compound; space group; method; energy of formation [eV per atom]; measured
ordered NiGe0.5Si0.5; P21/m; DFT (PBEsol); -0.46; -
BN; P-6m2; DFT-LDA; -1.51; BN (hexagonal (graphite-like), P63/mmc): formation enthalpy = -254 kJ/mol, or -1.32 eV/atom